{"formula": "LiPtAl2", "sg": "Fm-3m", "xc": "r²SCAN", "compression modulus [GPa]": 137}
{"formula": "Li4CaO6", "sg": "P-6c2", "xc": "r2SCAN+rVV10", "formation energy from the elements [eV/atom]": -1.63}